First-principles data

Crystal, Symmetry, System, Theory, Remark, Result
CdPt3, P-6m2, -, DFT-LDA, -, V/N 15.4 Å3/atom
InIrZnZr, F-43m, -, r2SCAN meta-GGA, -, lattice constant a 6.522 Å; theoretical density 11.10 g/cc; mean NN distance 2.824 Å; minimum distance from In to its nearest neighbors 2.824 Å; d_max from In to its first coordination shell 2.824 Å
C2HfZr, Pmmn, -, DFT (PBEsol), -, V/N 12.5 Å3/atom
Au2LaTiZn, I-4m2, -, r2SCAN meta-GGA, without LO-TO splitting, top zone-centre optical mode 213 cm⁻¹
LiCu2BiS4, I-42m, -1.5% biaxial strain in the (001) plane, r2SCAN meta-GGA, -, lattice constant a 5.421 Å; unit cell dimension c 11.25 Å; theoretical density 4.734 g/cc; mean NN distance 2.330 Å; minimum distance from Li to its nearest neighbors 2.403 Å; d_max from Li to its first coordination shell 2.403 Å
AlTa, P6_3/mmc, -, r2SCAN meta-GGA, -, lattice constant a 2.923 Å; unit cell dimension c 9.216 Å; theoretical density 10.13 g/cc; mean NN distance 2.856 Å
Be4SSe3, Amm2, -, HSE06 hybrid DFT, -, ΔHf -0.93 eV per atom
Au2MgO2Se2Sr2, I4/mmm, -, MACE-MPA-0+D3(BJ) (machine-learned potential), -, polycrystalline shear modulus in the Voigt-Reuss-Hill approximation 34.86 GPa; modulus of elasticity (Hill average) 91.93 GPa; C11 147.4 GPa; C12 73.27 GPa; C13 53.16 GPa; C33 116.9 GPa